PdAgO<sub>2</sub> (space group C2/m, No. 12) by PBEsol => bulk modulus B 89 GPa
TiVGaAl (space group Pmmm, No. 47) by HSE06 => bulk modulus B 140 GPa